the gas-phase dissociative ionization e⁻ + SeH(OSiMe3) → SeH⁺ + OSiMe3 + 2 e⁻
functional: ωB97M-V//ωB97X-D3(BJ)
remark: not checked against measurements
thermodynamic threshold (T = 0 K): 12.41 eV

elementary step Mo(NH3)(PF3)2* → Mo(NH3)(PF3)* + PF3* on the Mo/N termination of β-Mo2N(001)
functional: RPBE//rev-vdW-DF2
remark: the path may rise further; only an estimate, as no saddle converged; further bonds break past the saddle; the top lies below the separated reactants or products
activation energy (Ea) relative to the adsorbed reactant state: 0.00 eV

Ru substituting for one Al atom at a depth of 5.7 Å in Al-terminated NiAl(100)
functional: BEEF-vdW on rescaled rev-vdW-DF2 geometries
remark: the same calculation in rev-vdW-DF2 missed its lab check on pure metals; the clean slab may be magnetic
energy to replace one aluminum atom with ruthenium using the elemental solids as reservoirs: 2.04 eV

baddeleyite-type hafnium dioxide, (W_{Hf} + H_{i}) complex, charge 0, spin 1/2, about C1 symmetry, nucleus: O with 1 W at 2.01 Å, 2 Hf at 2.05 to 2.14 Å and 1 H at 2.18 Å, 2.01 Å from the atom with the most spin
functional: DD-PBE0 on HSE06 geometries
isotropic part of the ¹⁷O hyperfine tensor: 2.55 MHz
anisotropic part b of the ¹⁷O hyperfine interaction (A∥ = a_iso + 2b): -7.29 MHz
e²qQ/h for ¹⁷O: -2.93 MHz
Voronoi spin population of the atom: 0.052 electrons